Simulation summary

PBEsol gives monoclinic LiFePb₂O₆ (C2/c) (remark: not the ground state; without LO-TO splitting) a top zone-centre optical mode of 555 cm^-1.